Computed values

Q: What does DFT-PBEsol give for C diffusing interstitially in rock-salt ZrN (path: the lowest for long-range travel) (remark: not checked against measurements)?
A: The lowest eigenvalue of the saddle-point elastic dipole tensor relative to the orientation-averaged ground state (positive for lattice expansion) is -2.2 eV, the intermediate principal component of the activation elastic dipole, saddle point minus orientation-averaged ground state (positive if it expands the crystal) is 2.3 eV and the highest principal value of the activation elastic dipole tensor (saddle point minus orientation-averaged ground state, positive for expansion) is 2.3 eV.

Task: estimate the ωB97M-V/SMD//B3LYP-D4 result for Si-Si bond scission by OH⁻(aq) in Si(OSiH<sub>3</sub>)(SiH<sub>3</sub>)<sub>2</sub>-SiH<sub>3</sub> (a molecular model of Si under native oxide) (3 further explicit waters, etchant at 1 mol/L, associative path) (remark: this method missed its lab check).
Answer: electronic energy of the product complex relative to the isolated reactants -160.9 kJ mol⁻¹

Task: estimate the r2SCAN+rVV10 result for wurtzite-type AlN with calcium substituted on 16.7% and silicon on 16.7% of the cation sites ((0001) film at -1% biaxial strain, one quasi-random Al32Ca8Si8N48 cell) (remark: not checked against measurements).
Answer: ε<sub>11</sub>^S (static, ⊥ c) 8.91 and ε<sub>zz</sub> (static, z ∥ c) at constant strain 10.95

Q: What does DFT-HSE06 give for a threefold-coordinated Ge atom with one dangling bond and three O neighbours, near the interface between GeO<sub>2</sub> and Ge(001) (3.7 Å into the amorphous GeO2 from interface 2, total charge 0, reaction: Ge• + NH3 → Ge-NH2 + H) (remark: one path at one site in one model; the bonds that change differ from those named; an end point may not be fully relaxed; the end is hardly a minimum; the products have a lower arrangement; not checked against measurements)?
A: The activation energy of the reverse reaction is 0.01 eV.

Task: estimate the RPBE//rev-vdW-DF2 result for an adlayer of CO on the Si termination of C54-structured TiSi<sub>2</sub>(111) (1.36 nm² cell) (remark: not checked against measurements).
Answer: mean adsorption energy per adsorbate at 0.7 per nm² (negative values mean binding) -0.90 eV, mean adsorption energy per adsorbate at 2.2 per nm² (negative values mean binding) -0.85 eV, mean adsorption energy per adsorbate at 4.4 per nm² (negative values mean binding) -0.75 eV and mean adsorption energy per adsorbate at 6.6 per nm² (negative values mean binding) -0.46 eV

Task: estimate the HISS result for an N dangling bond (backed by three Ga) near the interface of Al<sub>2</sub>O<sub>3</sub> on GaN(0001) (1.0 Å into the GaN from interface 2, the N face, (000-1), of GaN against Al2O3, total charge 0, reaction: N• + H2 → N-H + H) (remark: one path at one site in one model; not checked against measurements).
Answer: ΔE<sub>TS</sub> vs. DB⁰ + H<sub>2</sub>(g) 0.52 eV, final-state energy relative to the isolated neutral dangling bond and gas-phase H<sub>2</sub> 0.01 eV and asymptotic reaction energy (separated reactants to separated products) -0.30 eV

Q: What does DFT-HSE06 give for F adatom on freestanding monolayer 1T-SnS<sub>2</sub> (remark: the same atoms are lower as another defect; not checked against measurements)?
A: The binding energy of the free neutral atom to the sheet (positive if bound) is 1.29 eV.

Q: What does DFT-HSE06 give for an O vacancy (charge +1; the missing O was bonded to 1 Ga and 3 Zn; nearest metals Ga at 1.6 Å, Zn at 2.0 Å, Zn at 2.0 Å, Zn at 2.6 Å and Zn at 3.5 Å) in amorphous In-Ga-Zn oxide (In:Ga:Zn = 1:3:6) (remark: not checked against measurements; a learned potential made the glass)?
A: The energy of charge state q minus the mean energy of states q−1 and q+1 (q is never stable when positive) is 1.02 eV.

Task: estimate the DFT (LDA) result for Cd-doped, O-deficient tetragonal ZrO<sub>2</sub> (P42/nmc) with Cd on 3.12% of cation sites and compensating vacancies on 1.56% of O sites (stress-free, one quasi-random Zr31CdO63 cell) (remark: not checked against measurements).
Answer: pseudocubic lattice parameter, shortest axis 5.038 Å, length of the middle pseudocubic axis 5.038 Å and largest pseudocubic lattice parameter 5.108 Å

Task: estimate the DD-RSH-CAM result for a substitutional H atom (H<sub>Ge</sub>) in Ge (remark: an unsure finite-size correction; may be too deep; a charge may not be stable; this method missed its lab check on levels).
Answer: luminescence band width at 300 K for capture of a hole by the defect with charge -2 0.17 eV

Task: estimate the r2SCAN+rVV10 result for an unsupported ultrathin film of rutile-phase TiO<sub>2</sub> (P42/mnm) consisting of 6 cation planes parallel to (100) (2×2 cell, with 3 × (O replaced by NH) on each face per 54 Å² cell) (remark: not checked against measurements; sensitive to the arrangement of H).
Answer: absolute vacuum-level difference between the two surfaces 0.03 eV and shift in bulk-based ionization potential from the bare-slab value (averaged over both surfaces) -1.46 eV

Q: What does r2SCAN with HSE06 band edges + a polaron self-interaction correction give for a Rh atom occupying an Al lattice site (Rh<sub>Al</sub>) in AlAs (remark: less sure for a partly filled d or f shell)?
A: The (+/0) level relative to the valence band maximum is 0.75 eV and the donor ionization energy (+/0) is 1.34 eV.

Q: What does BEEF-vdW on rev-vdW-DF2 geometries give for an ordered monolayer of the alkyne C6H10 (R-C≡CH → RCC* + ½ H2, R = butyl) on Co(0001) (clean surface) (3.81 molecules per nm², 1 per cell) (remark: not checked against measurements)?
A: The reaction energy per molecule relative to the uncoated surface and gas-phase molecules (negative = favorable) is -1.54 eV and the work function of the surface without the monolayer is 5.13 eV.

Q: What does r2SCAN+rVV10//rev-vdW-DF2 give for SiCl<sub>2</sub>F surface species on a CoSi<sub>2</sub>(111) slab with silicon termination (remark: the same calculation in rev-vdW-DF2 missed its lab check)?
A: The formation energy w.r.t. HF(g) + SiH<sub>4</sub>(g) + HCl(g) + H<sub>2</sub>(g) is -4.15 eV.

Task: estimate the HSE06 on r2SCAN geometries result for an In atom (bonded to 6 O at 2.10 to 2.61 Å) in amorphous-phase InGaZnO<sub>4</sub> (defect-free, quenched sample 7) (remark: such values missed their lab check, which had only other elements; a learned potential made the glass).
Answer: ¹¹⁵In nuclear quadrupole coupling constant (C_Q) -238 MHz

Q: What does DD-PBE0 give for N on O's site in amorphous In-Ga oxide (In:Ga = 3:1) (at an O site originally bonded to Ga at 1.82 Å, In at 2.23 Å, In at 2.24 Å) (remark: a learned potential made the glass; not checked against measurements, and a related check on crystals missed; one site in one model)?
A: The energy of reaction of ½N<sub>2</sub> with the oxygen vacancy of charge 0 to give a filled site of charge -1 (Fermi level at the bottom of the conduction band, negative if energetically favourable) is 0.19 eV and the energy of reaction of ½N<sub>2</sub> with the oxygen vacancy of charge +2 to give a filled site of charge -1 (Fermi level at the bottom of the conduction band, negative if energetically favourable) is -0.57 eV.

Task: estimate the HSE06-D3(BJ)//r2SCAN+rVV10 result for the reaction O-SiMe3* + H → O-SiMe2(CH2)* + H2 (hydrogen abstraction by a radical; following O-H* + SiMe3(NMe2) → O-SiMe3* + HNMe2; the grafted Si is bonded to one O of the surface) on low-cristobalite SiO<sub>2</sub>(101) with 4.9 single silanol groups per square nanometre (1.63 nm² cell) (remark: not checked against measurements).
Answer: E<sub>ads</sub> before reaction (negative = bound) -0.01 eV, reaction energy from separated reactants to separated products -0.01 eV, ΔE<sub>rxn</sub> from the separated reactants to the adsorbed products, prior to desorption -0.05 eV and energy of desorption of the gaseous product 0.03 eV

Q: What does r2SCAN+rVV10//rev-vdW-DF2 give for the decomposition of adsorbed CH<sub>3</sub>CH to adsorbed CH<sub>2</sub>CH and adsorbed H on silicon-terminated TiSi(210) (indexed with b < c < a) (remark: not checked against measurements)?
A: The reaction energy relative to isolated adsorbed species, without coadsorbate interactions is 0.44 eV.

Q: What does transition-state theory on ωB97M(2)//PBE0-D3(BJ) give for the gas-phase reaction ZrCl3(NHMe) → ZrHCl3 + HN=CH2 (remark: not checked against measurements; the saddle lies below the separated products)?
A: The log10 k<sub>uni</sub> (s⁻¹) in the high-pressure limit at 200 °C is -8.7, the log10 k<sub>uni</sub> (s⁻¹) in the high-pressure limit at 300 °C is -4.3 and the log10 k<sub>uni</sub> (s⁻¹) in the high-pressure limit at 400 °C is -1.7.

Task: estimate the HSE06 + Boltzmann transport with a constant mean free path result for full-Heusler LuPd<sub>2</sub>Sn (r2SCAN structure) (remark: not checked against measurements).
Answer: orbital magnetoresistance with the field perpendicular to the current (three-axis average, field × mean free path = 100 T nm) 1.2 %, orbital magnetoresistance with the field perpendicular to the current (three-axis average, field × mean free path = 1000 T nm) 33 %, longitudinal Lorentz-force magnetoresistance Δρ/ρ<sub>0</sub> (three-axis mean, B × mean free path = 100 T nm) 0.80 % and longitudinal Lorentz-force magnetoresistance Δρ/ρ<sub>0</sub> (three-axis mean, B × mean free path = 1000 T nm) 21 %

Q: What does transition-state theory on ωB97M(2)//PBE0-D3(BJ) give for the gas-phase reaction Sn(nBu)Cl3 → SnHCl3 + C4H8 (C4H8: 1-butene) (remark: not checked against measurements)?
A: The log10 k<sub>uni</sub> (s⁻¹) in the high-pressure limit at 200 °C is -19.2, the log10 k<sub>uni</sub> (s⁻¹) in the high-pressure limit at 300 °C is -13.5 and the log10 k<sub>uni</sub> (s⁻¹) in the high-pressure limit at 400 °C is -9.5.

Task: estimate the B2GP-PLYP-D3(BJ)//ωB97X-D3(BJ) result for the gas-phase dissociation Te(tBu)F → TeF + tBu (remark: not checked against measurements).
Answer: D_0 2.12 eV

Q: What does transition-state theory with Eckart tunneling on ωB97M-V//ωB97X-D3(BJ) give for the gas-phase reaction HfCpCl3 + Si(OH)(NH2)3 → Hf(OSi(NH2)3)CpCl2 + HCl (second reactant: a molecular model of a silanol on nitride; surface modeled: silicon nitride) (remark: not checked against measurements; another of the model's groups binds in the highest saddle, which may lie too low; overstated, as the saddle lies below the reactants)?
A: The log10 of the bimolecular rate constant in cm³/(molecule·s) at 100 °C (high-pressure limit) is -13.6, the log10 of the bimolecular rate constant in cm³/(molecule·s) at 200 °C (high-pressure limit) is -14.5, the log10 of the bimolecular rate constant in cm³/(molecule·s) at 300 °C (high-pressure limit) is -15.1 and the log10 of the bimolecular rate constant in cm³/(molecule·s) at 400 °C (high-pressure limit) is -15.5.

Task: estimate the ωB97M-V//ωB97X-D3(BJ) result for gaseous GeMe2(NH2) (name: amidodimethylgermanium).
Answer: Ge-centred 4p character of the orbital holding the additional electron in the structurally relaxed anion 53 %, Ge-centred 4s character of the orbital holding the additional electron in the structurally relaxed anion 21 %, C-centred 2p character of the orbital holding the additional electron in the structurally relaxed anion 10 %, H-centred 1s character of the orbital holding the additional electron in the structurally relaxed anion 8 % and excess-electron orbital RMS radius (optimised anion) 2.0 Å